Simulation summary

TlCu6S4 (I4/mmm), r2SCAN structure by HSE06 + Boltzmann transport with a constant mean free path (remark: the same calculation in r2SCAN missed its lab check; so anisotropic that a polycrystal's value can lie far from the mean) => 295 K Hall concentration (unsigned, from the mean Hall coefficient) 0.863 ×10²² cm⁻³, ratio of Hall mobility to mean free path (in nm) at 295 K 1.89 cm²/Vs
amorphous In-Ga-Zn-O (In:Ga:Zn = 2:2:1), Ga atom (bonded to 4 O; 3.48 Å from the defect) at interstitial H (charge -1; as H on metal; nearest metals Ga at 1.6 Å, In at 2.7 Å, Zn at 2.8 Å, In at 3.1 Å and Ga at 3.5 Å) by r2SCAN (remark: such values missed their lab check; a learned potential made the glass; usually not the lowest form at this charge; includes a lasting rearrangement of the glass) => ⁷¹Ga quadrupolar coupling constant C_Q 21.3 MHz, electric-field-gradient (EFG) asymmetry η 0.57
clean W(110), reaction SiH2I2 → SiH2I* + I* at a full inhibitor layer of butanethiol (bound by BuSH → C4H9* + S* + ½ H2; 2.7 per nm²), less one molecule per cell,, 1.48 nm² periodic slab, gas held at 10 Pa by transition-state theory on r²SCAN+rVV10 (remark: not checked against measurements; the product can fall back, so it assumes a further step that takes 1 s; with estimated vibrations) => common logarithm of the net per-site reaction rate in s⁻¹ at 250 °C, competition from other reactions ignored 0.4, common logarithm of the net per-site reaction rate in s⁻¹ at 400 °C, competition from other reactions ignored 0.3, common logarithm of the net per-site reaction rate in s⁻¹ at 550 °C, competition from other reactions ignored 0.3
gas-phase reaction Al(N(CH3)2)2(Me-amd) → Al(CH3NCH2)(N(CH3)2)(Me-amd) + H, Me-amd: N,N'-dimethylacetamidinate by optB88-vdW//PBE0-D3(BJ) (remark: not checked against measurements) => 298 K enthalpy of reaction 358.5 kJ mol⁻¹
gaseous Zr(O)H⁺, singlet, cation of: hydridooxozirconium by ωB97X-D3(BJ) => Hirshfeld partial charge on zirconium 1.43 e, Hirshfeld partial charge on oxygen -0.32 e, Hirshfeld partial charge on hydrogen -0.11 e
beta-Si3N4 (P6_3/m, #176), carbon incorporated on the nitrogen sublattice paired with phosphorus incorporated on the silicon sublattice, charge -1, spin 1/2, on the N site with 3 Si at a mean 1.74 Å, about Cs symmetry, nucleus: N with 1 P at 1.73 Å and 2 Si at 1.73 to 1.75 Å, 1.73 Å from the atom with the most spin by r²SCAN on HSE06 geometries (remark: this charge is never the stable one; in a test radical the isotropic part was over 25% off the all-electron value) => isotropic hyperfine parameter A_iso of ¹⁴N 11.9 MHz, nitrogen-14 anisotropic hyperfine parameter (A∥ − a)/2 0.66 MHz
Si dangling bond with two Si and one O back bonds near the interface of Si(001) with a HfO2/SiO2 stack, 0.6 Å into the Si from interface 1, the upper (001) face of Si against SiO2, total charge 0, reaction: Si-H + HCl → Si-Cl + H2 by RPBE (remark: one path at one site in one model; not checked against measurements) => E_a (forward) 2.79 eV
reaction Mo((CH3)3CN)2(N(CH3)2)2* → Mo((CH3)3CN)2(CH3NCH2)(N(CH3)2)* + H* on Mo(110) precovered with 1.7 N(CH3)2 per nm², slab area 1.75 × 10⁻¹⁴ cm² per cell by harmonic transition-state theory on r²SCAN+rVV10//rev-vdW-DF2 (remark: the same calculation in rev-vdW-DF2 missed its lab check on clean surfaces' barriers; may be too fast, as any rise to the separated fragments isn't counted) => log10 k_f(200 °C) in s⁻¹ 9.3, log10 k_f(300 °C) in s⁻¹ 9.9, log10 k_f(400 °C) in s⁻¹ 10.3, common logarithm of the reaction probability per surface collision from the gas phase at 300 °C, layer blocking not included 0.0
AlNi (Pm-3m, #221), [010]-oriented step edge on the aluminum-terminated (100) face, unreconstructed monolayer-high step on vicinal (501) with 14.3 Å wide terraces, second most favorable edge termination in PBEsol at the midpoint of the chemical potential range, 6-fold Al as its least coordinated atom, 0.5 extra Al atoms per step repeat over bulk plus terraces, at the 12-fold coordinated Al atom with a 2.98 Å bond cutoff by PBEsol => displacement Δz from the ideal bulk site along the outward normal of the vicinal surface -0.16 Å, mean bond-length relaxation (d − d_bulk)/d_bulk -2.0 %
α-quartz SiO2 (P3_221, #154), oxygen–silicon divacancy, net spin moment: 0 μB for charge 0, 1 μB for charge -1, metastable defect configuration for charge -1 by DD-r²SCAN => mass-weighted displacement ΔQ between charge states 0 and -1 10.40 amu^½ Å, largest atomic displacement between the 0 and -1 charge states 1.24 Å
tetragonal ZrO2:Sr,Mo (P42/nmc, 6.25% Sr and 6.25% Mo relative to all cations), fully relaxed, single Zr28Sr2Mo2O64 SQS by r2SCAN (remark: the same calculation in r2SCAN+rVV10 missed its lab check) => mean static k value at fixed strain 38.9, smallest principal value of ε_r^S (static) 24.0, middle eigenvalue of the static dielectric tensor at fixed strain 44.2, maximum principal static dielectric constant, strain-clamped 48.5
gaseous LaH2(OH)⁻, doublet, anion of: dihydrido(hydroxo)lanthanum by ωB97X-D3(BJ) => distance from the lanthanum centre to a ligand hydrogen atom 2.227 Å, interatomic distance d(La-O) 2.189 Å, ∠H–La–H 109 deg, H–La–O angle 108 deg
gas-phase reaction SiCl2(CH3)2 → SiCl2(CH2)(CH3) + H by CCSD(T)//PBE0-D3(BJ) (remark: not checked against measurements) => 298 K enthalpy of reaction 427.1 kJ mol⁻¹
gas-phase reaction In(OiPr)3 → In(OiPr)2 + OiPr by a collision-limit estimate on ωB97M-V//PBE0-D3(BJ) (remark: not checked against measurements) => log10 of an upper bound on the high-pressure rate constant in s⁻¹ at 200 °C -13.1, log10 of an upper bound on the high-pressure rate constant in s⁻¹ at 300 °C -7.1, log10 of an upper bound on the high-pressure rate constant in s⁻¹ at 400 °C -3.0
chlorinated monoclinic HfO2(-111), with 9.2 Cl per nm², reaction Hf(acac)2* + 2 Cl* → Hf vacancy + HfCl2(acac)2(g) at a top Hf atom (originally bonded to 4 O and 3 Cl), 1.31 nm² cell by RPBE//r²SCAN+rVV10 (remark: not checked against measurements; includes the strain of a crowded layer; may include a rearrangement of the surface) => energy cost of releasing the etch product from the surface into the gas phase -1.36 eV
non-crystalline InGaZnO4, O atom (bonded to 2 In and 1 Zn; 3.15 Å from the defect) at interstitial H (charge +1; as a hydroxyl; nearest metals Zn at 2.2 Å, Zn at 2.4 Å, Zn at 2.7 Å, In at 2.7 Å and In at 2.9 Å) by r2SCAN (remark: not checked against measurements; a learned potential made the glass; without the cell's charged background, about 0.2 eV higher per unit of positive charge; with the core hole its sign may differ) => ΔE_B(O 1s, initial state) with respect to the pristine-film O average -0.50 eV, O 1s BE shift (initial state only, same atom, defective minus pristine) 0.07 eV
gaseous NbH5⁻, doublet, anion of: niobium pentahydride by ωB97X-D3(BJ) => Hirshfeld partial charge on niobium 0.20 e, minimum Hirshfeld atomic charge q(H) -0.26 e, Hirshfeld charge of the most positive hydrogen atom -0.20 e, Hirshfeld spin population on the Nb atom 0.95, lowest spin population on an individual hydrogen atom from Hirshfeld analysis -0.01, maximum Hirshfeld atomic spin population for H 0.02
hcp Ru Σ7 (21-30)[0001] symmetric tilt GB with Cl at the boundary, solute coverage 1.64 atoms/nm² by PBEsol (remark: the same calculation in r2SCAN missed its lab check) => most negative segregation energy among the sites, from the most stable site in bulk Ru (negative = attractive) -2.10 eV
etch reaction of Ge(GeH3)(OH)2-GeH3 with N(CH3)4⁺/OH⁻ (germanium cluster model, Ge-Ge bond breaking, aqueous), 3 additional explicit water molecules, 1 M preassociated etchant, associative pathway by ωB97M-V/SMD//B3LYP-D4 (remark: this method missed its lab check) => ΔG_RC relative to isolated reactants (T = 25 °C) 0.5 kJ mol⁻¹, relative Gibbs energy of TS1 (Ge-O formation, 25 °C, separated reactants taken as zero) 33.3 kJ mol⁻¹, Gibbs free energy of the first intermediate (adduct) relative to the separated reactants at 25 °C 15.7 kJ mol⁻¹, free energy of the Ge–Ge cleavage transition state TS2 at 25 °C relative to the reactants at infinite separation 47.1 kJ mol⁻¹, G_rel of intermediate 2 after bond scission and attachment of a new group to the center (25 °C, reference: separated reactants) 33.4 kJ mol⁻¹, free energy of the H-transfer transition state TS3 relative to the isolated reactants at 25 °C 63.0 kJ mol⁻¹
WSe2 (0001) (P6_3/mmc, #194), 2H polytype, 26.3 Å slab, relaxed in the 1×1 cell, cut between atomic planes 3.25 Å apart, with Se outermost on both sides by r²SCAN+rVV10 (remark: on a k-mesh that may miss the band edges) => calculated energy gap of the slab with surface states taken into account 1.25 eV
gas-phase electron-impact dissociative ionization e + RuBr3 → RuBr2⁺ + Br + 2e by B2GP-PLYP-D3(BJ)//ωB97X-D3(BJ) (remark: not checked against measurements; a ground state's spin is unsure) => thermochemical threshold at 0 K 11.31 eV
reaction of [Sr(H2O)9]²⁺ with HPO4²⁻ in water to give [Sr(HPO4)(H2O)7] and 2 H2O, ligand, in any protonation state: phosphate by ωB97M-V/SMD//B3LYP-D4 with 12 explicit outer waters (remark: this method missed its lab check; the method's mean absolute error on like measurements is 1.8 log units) => log stability constant (log₁₀ K) at 25 °C -1.2, standard Gibbs free energy change for the reaction at 25 °C 6.7 kJ mol⁻¹
rutile SnO2, gallium incorporated on the tin sublattice, net charge -1 e by r2SCAN => interatomic separation r(Ga-O) for the 4 O atoms closest to Ga 2.02 Å, Ga–O bond-stretching force constant (4 nearest O neighbours) 2.8 eV/Å², 5th to 6th shortest Ga–O interatomic distance 2.02 Å, radial spring constant between gallium and the 5th to 6th closest oxygen atoms 2.3 eV/Å²
a-GaZnO (Ga:Zn = 2:1), O atom (bonded to 2 Ga and 1 Zn at 1.83 to 2.02 Å), pristine, quenched model 1 by r²SCAN with semicore states (remark: such values missed their lab check; a learned potential made the glass) => nuclear quadrupole coupling constant C_Q of ¹⁷O 6.17 MHz
a-InGaO (In:Ga = 1:1), Ga atom (neighbours O at 1.84, 1.86, 1.91 and 1.93 Å; nearest metal Ga at 3.23 Å; 4.41 Å from the defect) at an O vacancy (charge +1; the missing O was bonded to 3 In and 1 Ga; nearest metals Ga at 1.8 Å, In at 2.3 Å, In at 2.6 Å, In at 2.7 Å and Ga at 3.6 Å) by HSE06 on r²SCAN geometries (remark: not checked against measurements; a learned potential made the glass; this method's Ga and In couplings were 30 to 70% too small in two measured radicals; the isotropic part lacks core polarization; this form is never the stable one in HSE06) => ⁶⁹Ga isotropic HFC constant 91.0 MHz, ⁶⁹Ga principal hyperfine coupling (smallest in magnitude) 87.0 MHz, intermediate-magnitude ⁶⁹Ga A-tensor principal component 88.0 MHz, gallium-69 principal hyperfine parameter A of largest magnitude 99.0 MHz
clean InP(110), reaction H2O(g) → OH* + H* (dissociative adsorption; OH goes to the In atom and H to the P atom) at two top atoms that surface each other across a trough (bare In and bare P), 1.47 nm² cell by r²SCAN+rVV10 => TS bond length of the new O-In bond 2.15 Å, TS bond length of the new H-P bond 1.54 Å, saddle-point distance R(O···H) of the bond broken in the reaction 1.56 Å, lower bound on the magnitude of the TS imaginary frequency 460 cm-1
aqueous equilibrium [TiOCl2(OH)2(H2O)]²⁻ + Cl⁻ + H⁺ ⇌ [TiOCl3(OH)]²⁻ + 2 H2O by PBE0-D3(BJ)/SMD//B3LYP-D4 with 12 explicit outer waters (remark: not checked against measurements, and ωB97M-V/SMD's mean absolute error on binding constants is 1.8 log units; a species often fell apart among outer waters) => log K at 25 °C 0.6
h-AlN (layers fixed flat) with 8.33% B on the cation sublattice in fully substituted c-axis columns, fully relaxed Al44B4N48 supercell by HSE06 on r²SCAN+rVV10 geometries (remark: this method missed its lab check) => calculated E_gap (counting any defect levels) 4.1 eV
reaction Ir(cyclo[C(CHCH3)CHCHCHCH])* → Ir* + cyclo[C(CHCH3)CHCHCHCH]* on Ir(111) precovered with 5.8 O per nm², slab area 1.03 × 10⁻¹⁴ cm² per cell by harmonic transition-state theory on rev-vdW-DF2 (remark: this method missed its lab check on clean surfaces' barriers; the path may rise further; only an estimate, as no saddle converged) => log10 k_f(200 °C) in s⁻¹ -6.4, log10 k_f(300 °C) in s⁻¹ -3.5, log10 k_f(400 °C) in s⁻¹ -1.5, log10(k_rev/s⁻¹) at 300 °C, per site at unit coverages -4.0
cubic zinc-blende GaN with 16.7% of the cations substituted by Sc, fully relaxed, single Ga40Sc8N48 SQS by r²SCAN+rVV10 (remark: not checked against measurements) => energy relative to the wurtzite phase 45.1 meV per formula unit
gaseous Pb(NEt2)2 by PBE0-D3(BJ) => d_min(Pb-N), central atom to ligand 2.144 Å, longest Pb-N bond length, centre to ligand 2.158 Å, intrinsic atomic orbital charge on the central Pb 0.65 e, Bader partial charge on the Pb centre 1.01 e
a-HfO2 overlayer on an a-SiO2 underlayer, heterointerface 2 by TASK (remark: one small model of the interface; the same calculation in HSE06 missed its lab check) => valence band offset, E_V(a-HfO2) − E_V(a-SiO2) 0.48 eV, conduction band offset (CBO) of amorphous SiO2 relative to amorphous HfO2, positive if the SiO2 CBM is higher 2.70 eV